Within LAK on r²SCAN geometries, an O atom (bonded to 3 In; 2.85 Å from the defect) at an O vacancy with one H 3.2 Å away (charge -1; as H on metal; the missing O was bonded to 2 In, 1 Ga and 1 Zn; the metals nearest to the vacant site are Ga at 1.5 Å, In at 1.9 Å, In at 2.1 Å, Ga at 3.7 Å and In at 3.8 Å) in non-crystalline In–Ga–Zn oxide with [In]:[Ga]:[Zn] = 4:1:1 (remark: such values missed their lab check; a learned potential made the glass; it may ionize in a larger cell; metals trap two of the electrons, and in HSE06 such forms are almost never as stable as charge +1; includes a lasting rearrangement of the glass) is found to have a quadrupole coupling C_Q of ¹⁷O of 4.01 MHz. An O atom (neighbours Ga at 1.82 Å (which has 4 O), Ga at 1.82 Å (4 O), Zn at 2.39 Å (5 O); 2.96 Å from the defect) at interstitial H (charge -1; as H on metal; nearest metals Ga at 1.5 Å, Ga at 2.5 Å, Ga at 2.8 Å, Ga at 3.0 Å and Ga at 3.1 Å) in amorphous Ga-Zn oxide (Ga:Zn = 2:1) was studied in HSE06 on r²SCAN geometries (remark: such values missed their lab check; a learned potential made the glass; usually not the lowest form at this charge), where its quadrupole coupling C_Q of ¹⁷O equals -6.42 MHz and its field-gradient asymmetry η equals 0.68. An O atom (bonded to 1 In, 2 Ga and 1 Zn at 1.94 to 2.24 Å) in non-crystalline In–Ga–Zn oxide with [In]:[Ga]:[Zn] = 2:3:1 (defect-free, quenched sample 5) was studied in r²SCAN (remark: such values missed their lab check; a learned potential made the glass), where its quadrupole coupling C_Q of ¹⁷O equals -1.00 MHz and its field-gradient asymmetry η equals 0.47. Within HSE06 on r²SCAN geometries, an O atom (bonded to 3 In and 1 Zn; 3.38 Å from the defect) at an O vacancy (charge 0; the missing O was bonded to 2 In and 2 Zn; nearest metals Zn at 1.6 Å, Zn at 1.7 Å, In at 2.0 Å, In at 2.3 Å and Ga at 3.3 Å) in amorphous In-Ga-Zn oxide (In:Ga:Zn = 5:1:3) (remark: such values missed their lab check; a learned potential made the glass; the structure isn't a minimum in HSE06) is found to have a quadrupole coupling C_Q of ¹⁷O of 2.09 MHz. Within LAK on r²SCAN geometries, an O atom (bonded to 4 Zn; 2.61 Å from the defect) at an O vacancy holding one H (charge -1; as H on metal; the missing O was bonded to 1 In and 3 Zn; nearest metals In at 1.6 Å, Zn at 2.0 Å, Zn at 2.0 Å, Zn at 2.2 Å and Zn at 3.1 Å) in non-crystalline In–Ga–Zn oxide with [In]:[Ga]:[Zn] = 2:1:3 (remark: such values missed their lab check; a learned potential made the glass; it may ionize in a larger cell; metals trap two of the electrons, and in HSE06 such forms are almost never as stable as charge +1) is found to have a quadrupole coupling C_Q of ¹⁷O of 1.77 MHz. Within HSE06 on r²SCAN geometries, an O atom (bonded to 4 Zn; 1.59 Å from the defect) at interstitial H (charge -1; as a hydroxyl; nearest metals Zn at 2.2 Å, Zn at 2.4 Å, Zn at 2.5 Å, Zn at 2.5 Å and Zn at 2.6 Å) in amorphous indium zinc oxide with an atomic In:Zn ratio of 1:3 (remark: such values missed their lab check; a learned potential made the glass; it may ionize in a larger cell; metals trap two of the electrons, and in HSE06 such forms are almost never as stable as charge +1) is found to have a quadrupole coupling C_Q of ¹⁷O of -1.38 MHz. An O atom (bonded to 1 Ga and 2 Zn; to 1 Ga and 3 Zn without the defect; 2.75 Å from the defect) at interstitial H (charge -1; as H on metal; nearest metals Zn at 1.6 Å, Zn at 1.8 Å, Ga at 3.2 Å, Ga at 3.4 Å and Zn at 3.5 Å) in amorphous gallium zinc oxide with an atomic Ga:Zn ratio of 1:2 was studied in HSE06 on r²SCAN geometries (remark: such values missed their lab check; a learned potential made the glass; usually not the lowest form at this charge; includes a lasting rearrangement of the glass), where its quadrupole coupling C_Q of ¹⁷O equals 5.29 MHz. An O atom (bonded to 3 In and 1 Ga at 1.85 to 2.51 Å) in amorphous indium gallium oxide with an atomic In:Ga ratio of 1:1 (defect-free, quenched sample 6) was studied in r²SCAN (remark: such values missed their lab check; a learned potential made the glass), where its quadrupole coupling C_Q of ¹⁷O equals -3.84 MHz and its field-gradient asymmetry η equals 0.50. An O atom (bonded to 3 Zn; to 1 In and 3 Zn without the defect; 3.39 Å from the defect) at an O vacancy with two H 4.3 Å away (charge 0; as two H on metals; the missing O was bonded to 4 In; the metals nearest to the vacant site are In at 2.2 Å, In at 2.7 Å, In at 2.7 Å, In at 2.9 Å and Zn at 3.0 Å) in amorphous indium zinc oxide with an atomic In:Zn ratio of 1:2 was studied in LAK on r²SCAN geometries (remark: such values missed their lab check; a learned potential made the glass; includes a lasting rearrangement of the glass), where its quadrupole coupling C_Q of ¹⁷O equals 4.27 MHz. Within HSE06 on r²SCAN geometries, an O atom (bonded to 2 In, 1 Ga and 1 Zn; 2.87 Å from the defect) at interstitial H (charge +1; as a hydroxyl; nearest metals Ga at 2.3 Å, Ga at 2.6 Å, In at 2.7 Å, Ga at 2.8 Å and In at 3.0 Å) in non-crystalline In–Ga–Zn oxide with [In]:[Ga]:[Zn] = 1:2:1 (remark: such values missed their lab check; a learned potential made the glass) is found to have a quadrupole coupling C_Q of ¹⁷O of -3.63 MHz. Within LAK on r²SCAN geometries, an O atom (bonded to 2 In and 1 Zn; to 3 In and 1 Zn without the defect; 2.23 Å from the defect) at an O vacancy (charge +2; the missing O was bonded to 3 In; nearest metals In at 2.4 Å, In at 2.5 Å, In at 3.0 Å, Zn at 3.1 Å and In at 3.2 Å) in amorphous In-Ga-Zn oxide (In:Ga:Zn = 3:1:1) (remark: such values missed their lab check; a learned potential made the glass) is found to have a quadrupole coupling C_Q of ¹⁷O of 2.74 MHz. An O atom (bonded to 3 Ga; 2.33 Å from the defect) at interstitial H (charge -1; as H on metal; nearest metals Ga at 1.8 Å, In at 1.9 Å, Ga at 2.2 Å, Ga at 3.2 Å and Ga at 3.3 Å) in non-crystalline In–Ga–Zn oxide with [In]:[Ga]:[Zn] = 1:4:1 was studied in HSE06 on r²SCAN geometries (remark: such values missed their lab check; a learned potential made the glass; usually not the lowest form at this charge; includes a lasting rearrangement of the glass), where its quadrupole coupling C_Q of ¹⁷O equals 5.75 MHz. An O atom (bonded to 1 In and 2 Ga at 1.88 to 2.08 Å) in amorphous indium gallium oxide with an atomic In:Ga ratio of 1:2 (defect-free, quenched sample 8) was studied in HSE06 on r²SCAN geometries (remark: such values missed their lab check; a learned potential made the glass), where its quadrupole coupling C_Q of ¹⁷O equals 4.92 MHz. Within HSE06 on r²SCAN geometries, an O atom (bonded to 1 Ga and 3 Zn; 2.58 Å from the defect) at interstitial H (charge -1; as H on metal; nearest metals Zn at 1.7 Å, Zn at 1.9 Å, Zn at 2.0 Å, Zn at 3.1 Å and Zn at 3.4 Å) in non-crystalline In–Ga–Zn oxide with [In]:[Ga]:[Zn] = 1:3:6 (remark: such values missed their lab check; a learned potential made the glass; usually not the lowest form at this charge; includes a lasting rearrangement of the glass) is found to have a quadrupole coupling C_Q of ¹⁷O of 3.30 MHz. Within HSE06 on r²SCAN geometries, an O atom (bonded to 1 In, 1 Ga and 1 Zn; to 1 In, 1 Ga and 2 Zn without the defect; 2.44 Å from the defect) at an O vacancy holding one H (charge +1; as H on metal; the missing O was bonded to 1 In and 2 Zn; nearest metals Zn at 1.9 Å, Zn at 1.9 Å, In at 2.8 Å, Ga at 3.2 Å and Ga at 3.4 Å) in non-crystalline In–Ga–Zn oxide with [In]:[Ga]:[Zn] = 1:1:2 (remark: such values missed their lab check; a learned potential made the glass) is found to have a quadrupole coupling C_Q of ¹⁷O of 4.90 MHz. An O atom (bonded to 4 In; to 3 In without the defect; 3.23 Å from the defect) at an O vacancy holding one H (charge +1; as H on metal; the missing O was bonded to 4 In; nearest metals In at 2.2 Å, In at 2.3 Å, In at 2.3 Å, In at 2.4 Å and In at 3.6 Å) in amorphous indium gallium oxide with an atomic In:Ga ratio of 3:1 was studied in r²SCAN (remark: such values missed their lab check; a learned potential made the glass), where its quadrupole coupling C_Q of ¹⁷O equals 1.08 MHz and its field-gradient asymmetry η equals 0.66. Within LAK on r²SCAN geometries, an O atom (bonded to 2 Ga and 2 Zn; 3.67 Å from the defect) at interstitial H (charge +1; as a hydroxyl; nearest metals Ga at 2.4 Å, Zn at 2.5 Å, In at 2.9 Å, Zn at 3.0 Å and Ga at 3.3 Å) in non-crystalline InGaZnO4 formed by cooling at 3 kelvin per picosecond (remark: such values missed their lab check; a learned potential made the glass; the sign means little, as η is near 1) is found to have a quadrupole coupling C_Q of ¹⁷O of 2.98 MHz. Within HSE06 on r²SCAN geometries, an O atom (bonded to 2 In and 1 Zn; 3.38 Å from the defect) at interstitial H (charge -1; as a hydroxyl; nearest metals Zn at 2.3 Å, Zn at 2.4 Å, In at 2.4 Å, Zn at 2.5 Å and Ga at 3.3 Å) in non-crystalline In–Ga–Zn oxide with [In]:[Ga]:[Zn] = 2:1:2 (remark: such values missed their lab check; a learned potential made the glass; it may ionize in a larger cell; metals trap two of the electrons, and in HSE06 such forms are almost never as stable as charge +1) is found to have a quadrupole coupling C_Q of ¹⁷O of 4.90 MHz. An O atom (neighbours In at 2.14 Å (which has 5 O), In at 2.18 Å (6 O), In at 2.18 Å (6 O), In at 2.37 Å (6 O); 3.35 Å from the defect) at an O vacancy (charge +2; the missing O was bonded to 2 In and 1 Zn; nearest metals Zn at 2.1 Å, In at 2.5 Å, In at 2.5 Å, Zn at 2.6 Å and In at 3.4 Å) in amorphous indium zinc oxide with an atomic In:Zn ratio of 5:1 was studied in LAK on r²SCAN geometries (remark: such values missed their lab check; a learned potential made the glass), where its quadrupole coupling C_Q of ¹⁷O equals -1.40 MHz and its field-gradient asymmetry η equals 0.23. Within HSE06 on r²SCAN geometries, an O atom (bonded to 3 Ga at 1.81 to 2.00 Å) in amorphous indium gallium oxide with an atomic In:Ga ratio of 2:1 (defect-free, quenched sample 6) (remark: such values missed their lab check; a learned potential made the glass) is found to have a quadrupole coupling C_Q of ¹⁷O of 5.53 MHz. Within HSE06 on r²SCAN geometries, an O atom (bonded to 2 Ga and 1 Zn; 2.54 Å from the defect) at interstitial H (charge -1; as H on metal; nearest metals Zn at 1.7 Å, Ga at 1.7 Å, Zn at 2.8 Å, Ga at 3.1 Å and Ga at 3.1 Å) in amorphous gallium zinc oxide with an atomic Ga:Zn ratio of 5:1 (remark: such values missed their lab check; a learned potential made the glass; usually not the lowest form at this charge) is found to have a quadrupole coupling C_Q of ¹⁷O of 5.60 MHz. An O atom (bonded to 3 Ga; 2.80 Å from the defect) at an O vacancy holding two H (charge +2; as one H on metal and a hydroxyl; the missing O was bonded to 2 Ga and 1 Zn; nearest metals Ga at 1.7 Å, Zn at 2.0 Å, Ga at 2.9 Å, Zn at 3.0 Å and Ga at 3.3 Å) in amorphous gallium zinc oxide with an atomic Ga:Zn ratio of 1:5 was studied in HSE06 on r²SCAN geometries (remark: such values missed their lab check; a learned potential made the glass), where its quadrupole coupling C_Q of ¹⁷O equals 5.32 MHz. Within HSE06 on r²SCAN geometries, an O atom (bonded to 4 Zn; 3.15 Å from the defect) at an O vacancy with one H 2.7 Å away (charge -1; as H on metal; the missing O was bonded to 1 In, 1 Ga and 1 Zn; the metals nearest to the vacant site are Ga at 1.6 Å, Zn at 1.7 Å, In at 2.3 Å, Zn at 3.2 Å and Zn at 3.7 Å) in amorphous In-Ga-Zn oxide (In:Ga:Zn = 5:1:6) (remark: such values missed their lab check; a learned potential made the glass; it may ionize in a larger cell; metals trap two of the electrons, and in HSE06 such forms are almost never as stable as charge +1) is found to have a quadrupole coupling C_Q of ¹⁷O of -2.79 MHz. An O atom (bonded to 1 In, 1 Ga and 1 Zn; 3.00 Å from the defect) at an O vacancy (charge +2; the missing O was bonded to 1 Ga and 3 Zn; nearest metals Ga at 1.8 Å, Zn at 2.0 Å, Zn at 2.3 Å, Zn at 2.5 Å and Ga at 2.9 Å) in amorphous In-Ga-Zn oxide (In:Ga:Zn = 1:1:4) was studied in HSE06 on r²SCAN geometries (remark: such values missed their lab check; a learned potential made the glass), where its quadrupole coupling C_Q of ¹⁷O equals 3.87 MHz.